MS0 gives Ta$_{3}$Ti$_{2}$Ru$_{7}$ (space group P-3m1) (remark: doubtful: it includes the strain energy of another functional's geometry) an E$_{mix}$ (ref. Ti$_{5}$Ru$_{7}$ and Ta$_{5}$Ru$_{7}$, both P-3m1) of 11.38 meV/atom.